| formula | symmetry | system | method | remark | classical (Franck-Condon) emission energy for radiative electron capture at charge +1 [eV] | vertical defect-to-conduction-band transition energy, initial charge 0 [eV] | vertical emission energy for radiative capture of a hole by the defect in charge state 0 [eV] | vertical photoionisation energy for hole release from charge state +1 [eV] |
|---|---|---|---|---|---|---|---|---|
| alpha-quartz GeO2 | P3121 | N on O's site, net spin 2 μB at charge +1 and 1 μB at charge 0 | DD-r2SCAN | the same atoms are lower as another defect; such values missed their lab check | 3.29 | 6.68 | 1.14 | 4.53 |